DFT results

Sr2TiSnO6 in I4/m, (100) face, 8.5 Å slab
functional: DFT (PBE)
surface energy: 0.95 J/m²